Ca$_{4}$MgS$_{2}$Te$_{3}$ in #44; HSE; computed bandgap: 2.52 eV
Co$_{3}$Fe$_{2}$Mn$_{2}$Ni$_{9}$ in #25; MS0 (remark: doubtful: it includes the strain energy of another functional's geometry); formation energy per atom: -0.17 eV per atom
MoNbTaW in #216, neutral Mo vacancy, 32-atom supercell; GGA-PBEsol; DOS within ~0.4 eV of E$_{F}$: 0.748 states/eV per atom
HfGeO4 in I41/amd, (100) surface, 10.0 Å film; HSE; E$_{surf}$: 0.90 J/m²
Ni$_{6}$Sc$_{2}$Si, thin (100)-oriented layer, film thickness ~8 Å, plane indexed on the ordered lattice, Co replacing the outermost Ni atoms; HSE (remark: doubtful); work function Φ: 3.84 eV
Cd$_{3}$PbSSe$_{3}$ in #25, Sn-for-Pb substitution, 1 of 4 replaced; r²SCAN; unit-cell parameter a: 4.332 Å; lattice constant b: 9.091 Å; lattice constant c: 6.136 Å; mean dopant-site bond length (CN = 4): 2.883 Å; relative change in mean atomic volume: -0.262 %
Nb5Rh in P2/m; PBEsol+DMFT; computed bandgap: 0.00 eV
Pd$_{3}$SiSr in #12, Ag-for-Pd substitution (12-fold site), 1 of 18 replaced; r²SCAN; unit-cell parameter a: 8.512 Å; lattice constant b: 8.447 Å; lattice constant c: 5.298 Å; mean dopant-site bond length (CN = 2): 2.521 Å; relative change in mean atomic volume: 0.674 %
Ba2P7Br in P21/m, Ge substituting for P (site 5 of 5), 1 in 28; GGA-PBEsol (remark: doubtful); total magnetization of the cell: 0.333 μ_B; largest local spin magnetic moment μ$_{spin}$: 0.063 μ_B
RhRu$_{4}$Ti$_{5}$ in #123, (110) face, film 6.5 angstroms in thickness; optB88-vdW (remark: doubtful: it includes the strain energy of another functional's geometry); E$_{surf}$: 2.62 J/m²
AsS$_{4}$Sc$_{4}$ in #87; HSE; DOS within ~0.4 eV of E$_{F}$: 0.245 states/eV per atom
Ag$_{2}$GaS$_{4}$Sc in #82, Pb-for-Ga substitution, 1 of 5 replaced; r²SCAN; total magnetization of the cell: 1 μ_B; largest local spin magnetic moment μ$_{spin}$: 0.133 μ_B
CdMg$_{2}$S$_{4}$Zn in #5; r²SCAN; hole effective mass (harmonic mean over directions): 0.576 m_e
Ba$_{2}$Cd in #139, Sn-for-Cd substitution, 1 of 9 replaced; rev-vdW-DF2; DOS within ~0.4 eV of E$_{F}$: 0.953 states/eV per atom
NbNi2Al in P4/mmm, (110) surface, 17.6 Å film; DFT-LDA; work function Φ: 4.62 eV
Yb4As3 in I-43d, neutral As vacancy, 28-atom cell, As-rich; GGA-PBEsol; ΔE$_{f}$: 1.10 eV